Calculated properties

We ran AM05 on the (010) surface of La3NPSb (P21/m) (12.9 Å film) and found that its theoretical band gap is 0.5 eV.
When tetragonal scheelite BiVO4 (I41/a) is calculated with HISS, the theoretical band gap is 3.8 eV.
We ran v2-sregTM on NbW6 (C2/m) and found that its theoretical band gap is 0.0 eV.
When Co6Fe3Al2In (Immm) is calculated with HSE, the theoretical band gap is 0.0 eV.
When the (110) surface plane of VMo3 intermetallic (Fm-3m) (4.4 Å thick) is calculated with DFT-LDA, the theoretical band gap is 0.0 eV.
We ran HISS on the (101) surface plane of Fe2Pt5Ni3 intermetallic (P4/mmm) (10.6 Å thick) and found that its theoretical band gap is 0.0 eV.
When Mg3CdAsSe2I (P1) is calculated with GGA-PBEsol, the theoretical band gap is 1.5 eV.
When bulk CoPt (phase not stated) is measured, the band gap is 0 eV (metallic, no gap). When the (001) surface plane of CoPt intermetallic (P4/nmm) (21.7 Å thick) is calculated with r²SCAN, the theoretical band gap is 0.0 eV.